formula; space group; case; functional; average distance from each atom to its closest neighbor [Å]; avg. NN distance at the P site (4 neighbors) [Å]
InGa2Al2P5; Imm2; on the lattice of InGa2Al2As5; r²SCAN; 2.467; 2.494